Calculated properties

Task: estimate the transition-state theory on HSE06-D3(BJ)//r2SCAN+rVV10 result for the reaction [C5H7O2]* + MoCl5 → Cl* + [C5H7O2]MoCl4* at a full inhibitor layer of acetylacetone (enol) (bound by Hacac + OH* → C5H7O2* + H2O; 3.3 per nm²) on amorphous HfO₂ surface bearing 6.7 OH groups per nm² (at a gas pressure of 10 Pa, in a 1.19 nm² simulation cell) (remark: not checked against measurements; an electron may have moved between the precursor and the surface; its electronic state is in doubt; one patch of a glass that a learned potential made; the adsorbed precursor is ionized, so this holds only at about one per cell; with estimated vibrations).
Answer: log10 of the forward rate constant from the adsorbed state (s⁻¹) at 400 °C -0.6

Q: What does transition-state theory on rev-vdW-DF2//r2SCAN+rVV10 give for the reaction Ta(NMe2)5 → Ta(NMe2)4* + NMe2* (Ta(NMe2)5 = pentakis(dimethylamido)tantalum) at a full inhibitor layer of bis(dimethylamino)dimethylsilane (bound by SiMe2(NMe2)2 → SiC6H17N2* + ½ H2; 1.9 per nm²), less one molecule per cell, on Ru(0001) (clean surface) (at a gas pressure of 10 Pa, in a 1.57 nm² simulation cell) (remark: not checked against measurements; from a constrained structure, not a true saddle; the inhibitors move aside, over an unknown barrier; the top may be a constrained point on the way into the layer; with estimated vibrations)?
A: The log10 of the forward rate constant from the adsorbed state (s⁻¹) at 250 °C is -6.4.

Q: What does transition-state theory on rev-vdW-DF2//r2SCAN+rVV10 give for the reaction Cu(hfac)2 → Cu(hfac)* + hfac* (Cu(hfac)2 = bis(hexafluoroacetylacetonato)copper) at a full inhibitor layer of aniline (bound by aniline → C6H6N* + ½ H2; 5.4 per nm²), less one molecule per cell, on Cu(111) (clean surface) (at a gas pressure of 10 Pa, in a 1.48 nm² simulation cell) (remark: not checked against measurements; a lower path may exist; crowded by its periodic images; from a constrained structure, not a true saddle; other bonds change too; with estimated vibrations)?
A: The log10 of the forward rate constant from the adsorbed state (s⁻¹) at 250 °C is -38.0.

Q: What does transition-state theory on rev-vdW-DF2//r2SCAN+rVV10 give for the reaction O-H* + SiMe3(NMe2) → O-SiMe3* + HNMe2 (SiMe3(NMe2) = (dimethylamino)trimethylsilane) on amorphous Ta2O5 with 4.7 OH per nm² (1.27 nm² cell, gas at 10 Pa) (remark: this method missed its lab check on sticking probabilities; a lower path may exist; one patch of a glass that a learned potential made; the slab has a lower form)?
A: The log10 of the forward rate constant from the adsorbed state (s⁻¹) at 250 °C is 8.2, the log10 of the backward rate constant (s⁻¹) at 250 °C is 2.1 and the base-10 logarithm of the reactive sticking coefficient, 250 °C is -2.8.

Q: What does transition-state theory on rev-vdW-DF2//r2SCAN+rVV10 give for the reaction Si-H* + Ru(tmm)(CO)3 → Si-Ru(CO)3(tmm·H)* (Ru(tmm)(CO)3 = tricarbonyl(trimethylenemethane)ruthenium) on 4H-SiC(0001):H (one Si–H bond per topmost Si) (at a gas pressure of 10 Pa, in a 0.98 nm² simulation cell) (remark: this method missed its lab check on sticking probabilities; on the hexagonally stacked one of this polytype's two terraces; with estimated vibrations)?
A: The log10 of the forward rate constant from the adsorbed state (s⁻¹) at 250 °C is -7.1.

Task: estimate the transition-state theory on optB88-vdW//r2SCAN+rVV10 result for the reaction MoO2Cl2 → MoOCl2* + O* at a full inhibitor layer of butanethiol (bound by BuSH → C4H9S* + ½ H2; 7.0 per nm²) on Rh(111) (clean surface) (at a gas pressure of 10 Pa, in a 0.99 nm² simulation cell) (remark: not checked against measurements; an inhibitor lifts off the surface, over an unknown barrier; from a constrained structure, not a true saddle; includes a rearrangement of the surface; its electronic state is in doubt; r2SCAN+rVV10's magnetism here may be an artefact; the inhibitors move aside, over an unknown barrier; with estimated vibrations).
Answer: log10 of the forward rate constant from the adsorbed state (s⁻¹) at 400 °C -28.3

Q: What does transition-state theory on ωB97M-V//r2SCAN+rVV10 give for the reaction Ru(PhEt)(Et-chd) → Ru(PhEt)* + Et-chd (Ru(PhEt)(Et-chd) = (1-ethyl-1,4-cyclohexadiene)(ethylbenzene)ruthenium) at a full inhibitor layer of (dimethylamino)trimethylsilane (bound by SiMe3(NMe2) + H* → SiC3H9* + C2H7N; 2.8 per nm²) on amorphous SiO₂ surface bearing 4.1 OH groups per nm² (at a gas pressure of 10 Pa, in a 1.45 nm² simulation cell) (remark: not checked against measurements; a higher saddle may lie on the way; crowded by its periodic images; from a constrained structure, not a true saddle; one patch of a glass that a learned potential made; the constraint may raise the top; the slab has a lower form; the true top may be higher; with estimated vibrations)?
A: The log10 of the forward rate constant from the adsorbed state (s⁻¹) at 250 °C is -21.5.

Task: estimate the transition-state theory on rev-vdW-DF2//r2SCAN+rVV10 result for the reaction Ru(cymene)(chd) → Ru(cymene)* + chd* (Ru(cymene)(chd) = (1,3-cyclohexadiene)(p-cymene)ruthenium) at a full inhibitor layer of acetylacetone (enol) (bound by Hacac → C5H7O2* + ½ H2; 3.4 per nm²), less one molecule per cell, on clean TiN(100) surface (at a gas pressure of 10 Pa, in a 1.78 nm² simulation cell) (remark: not checked against measurements; from a constrained structure, not a true saddle; its electronic state is in doubt; with estimated vibrations).
Answer: log10 of the forward rate constant from the adsorbed state (s⁻¹) at 250 °C -36.7